TiV3Rh2Pt2 in Fmmm by DFT-r2SCAN -> volume per atom 14.0 Å³/atom